DFT results

formula, space group, system, theory, remark, result
ZnTe, F-43m, "Sn on Zn's site, net spin 0 μB at charge +2 and 1 μB at charge +1", HISS, "from an extrapolated curve; such barriers missed their lab check, and real ones can be far lower", "classical e⁻ capture barrier (CCD curve crossing, q_initial = +2) 1.26 eV"
polar orthorhombic (Pca21) HfO2 with Mg on 6.25% of the cation sites and Nb on 12.5% of the cation sites, -, "stress-free, one quasi-random Hf26Nb4Mg2O64 cell, uniform polarization reversal through the tetragonal structure", r²SCAN+rVV10, the tetragonal structure is distorted, transition-state cell volume normalized per cation site 33.06 Å³; calculated E_gap (at the transition state) 3.39 eV
dissociation of adsorbed RhCl(PF3)2 into adsorbed Rh(PF3)2 and Cl on O-precovered Rh(211) (7.9 O atoms per nm²), -, supercell area of 1.78 nm², r²SCAN+rVV10//rev-vdW-DF2, "the same calculation in rev-vdW-DF2 missed its lab check on clean surfaces' barriers; the surface itself rearranges; the layer rearranges into a higher form than its reference, and a lower one may exist; it may split as it lands; the barrier may be far too high, as the path may not begin at the reactant's lowest pose; the saddle has no imaginary mode on a rigid slab; the slab's lower magnetic state isn't used", reaction barrier measured from the adsorbed reactant 0.56 eV
bilayer of GaSe-type Ga2SSe (Se-Ga-Ga-S from the bottom) on GaS sliding from AbbA BaaB to AbbA CbbC stacking, -, "stacking sequence read from the bottom up, capital letters denote anions, lattice-matched by strain", LDA, not checked against measurements, "a 3.574 Å; Δ(V_vac,top − V_vac,bottom) 4.3 mV; half the magnitude of the change in 2D out-of-plane polarization on switching 0.019 pC/m; sliding barrier height leaving AbbA BaaB stacking 14.38 meV per unit cell; sliding barrier per area (out of AbbA BaaB stacking) 1.300 meV/Å²; interlayer slip barrier out of AbbA CbbC stacking 9.65 meV per unit cell"
4-layer GaSe slab in the AbbA/CaaC/AbbA/BaaB stacking order, -, "site letters run upward through the stack, cations lowercase and anions uppercase", rev-vdW-DF2 with spin-orbit coupling, not checked against measurements, change in average atomic-site electrostatic potential from layer 1 to layer 2 (numbered from the bottom up) 38.6 mV; change in average atomic-site electrostatic potential from layer 2 to layer 3 (numbered from the bottom up) -25.9 mV; change in average atomic-site electrostatic potential from layer 3 to layer 4 (numbered from the bottom up) -12.4 mV
glassy Ga2O3, -, "O atom (bonded to 3 Ga; 3.46 Å from the defect) (the higher in coupling of 2 such) at interstitial H (charge +1; as a hydroxyl; nearest metals Ga at 2.4 Å, Ga at 2.4 Å, Ga at 2.5 Å, Ga at 2.5 Å and Ga at 2.6 Å)", LAK on r²SCAN geometries, such values missed their lab check; a learned potential made the glass, NQCC C_Q for ¹⁷O 5.01 MHz
single Pt adatom on monolayer h-BN under 1.5% of biaxial tension, -, -, transition-state theory on r²SCAN+rVV10, this method missed its lab check on barriers, "rate constant k_hop(25 °C) per path, easiest direction 4.4 s⁻¹; rate constant k_hop(100 °C) per path, easiest direction 940 s⁻¹; rate constant k_hop(250 °C) per path, easiest direction 420000 s⁻¹; rate constant k_hop(400 °C) per path, easiest direction 1.3e+07 s⁻¹"
a parallel bilayer of CdI2-type ZnBr2 on PtSe2 in AbC CaB stacking, -, "sites lettered from the bottom, anions in capitals, strained to a common lattice", HSE06-D3(BJ) on r²SCAN+rVV10 geometries, not checked against measurements, potential step (top vacuum minus bottom vacuum) 69.3 mV
amorphous oxide of In and Zn in the atomic ratio 5:1, -, "H atom (of a hydroxyl; nearest O at 0.983 and 1.77 Å; its O has In at 2.18 Å (which has 6 O), In at 2.19 Å (5 O), In at 2.32 Å (6 O)) at interstitial H (charge +1; as a hydroxyl; nearest metals Zn at 2.3 Å, In at 2.4 Å, In at 2.4 Å, In at 2.6 Å and In at 3.7 Å)", HSE06 on r²SCAN geometries, "such values missed their lab check, which had only other elements; a learned potential made the glass", ²H quadrupole coupling constant C_Q 0.239 MHz; quadrupole asymmetry parameter η 0.03
reaction of water with Si(SiH3)3-Cl (a cluster model for silicon previously etched with a halogen) that breaks the Si-Cl bond in aqueous solution, -, "direct reaction in pure water with 6 more waters included explicitly, no intermediate adduct", r²SCAN-D4/SMD//B3LYP-D4, this method missed its lab check; the change with temperature is unreliable, common logarithm of the transition-state theory (TST) rate per bond per second in pure water at 80 °C 6.5; common logarithm of the transition-state theory (TST) rate per bond per second in pure water at 160 °C 6.1
the reaction Ti(N(CH3)2)2Cl* → Ti(N(CH3)2)Cl* + N(CH3)2* on Si/Ti-terminated Ti5Si3(0001), -, -, harmonic transition-state theory on r²SCAN+rVV10//rev-vdW-DF2, "the same calculation in rev-vdW-DF2 missed its lab check on barriers; run without spin, with rev-vdW-DF2's change with spin added; the program warned about an electronic state", "log₁₀ of the forward rate constant k_f (s⁻¹) at 200 °C 6.7; log₁₀ of the forward rate constant k_f (s⁻¹) at 300 °C 7.8; log₁₀ of the forward rate constant k_f (s⁻¹) at 400 °C 8.6; log10(k_rev/s⁻¹) at 300 °C, per site at unit coverages 6.9"
amorphous In-Ga-Zn oxide (In:Ga:Zn = 2:1:1), -, "Zn atom (bonded to 4 O; to 5 O without the defect; 3.64 Å from the defect) at an O vacancy holding one H (charge -1; as H on metal; the missing O was bonded to 1 In, 1 Ga and 1 Zn; nearest metals Zn at 1.5 Å, Ga at 1.8 Å, In at 2.0 Å, Ga at 2.7 Å and Zn at 3.5 Å)", r2SCAN, "not checked against measurements; a learned potential made the glass; the structure isn't a minimum in HSE06; it may ionize in a larger cell; metals trap two of the electrons, and in HSE06 such forms are almost never as stable as charge +1; without the cell's charged background, about 0.2 eV higher per unit of positive charge; with the core hole its sign may differ", "ΔE_B(Zn 1s, initial state) with respect to the pristine-film Zn average -0.07 eV; Zn 1s binding energy shift in the initial-state approximation, relative to the same atom without the defect -0.09 eV"